{"formula": "BiSbTe3", "sg": "P2/m", "case": "Ir on Bi's site, an ordered alloy", "xc": "r2SCAN+rVV10", "Bader charge on Ir for defect charge state q = 0 [e]": -0.21}
{"formula": "ordered In0.5Al0.5P", "sg": "P-4m2, no. 115", "case": "Ir_In center", "xc": "r2SCAN", "Bader charge on Ir for defect charge state q = +2 [e]": -0.12, "Bader charge on Ir for defect charge state q = +1 [e]": -0.11}